DFT results

4H-carborundum, aluminum-chlorine pair (Al_Si–Cl_C), 4H polytype, charge +1, spin 1/2, on the hexagonal site of C and the hexagonal site of Si, about Cs symmetry, nucleus: C with 4 Si at 1.83 to 1.91 Å, 1.83 Å from the atom with the most spin by DD-PBE0 on HSE06 geometries → isotropic ¹³C hyperfine coupling constant 27.2 MHz, dipolar ¹³C hyperfine coupling constant T (A∥ = a_iso + 2T) 1.41 MHz, spin-up minus spin-down electron count in the atom's Voronoi cell 0.027 electrons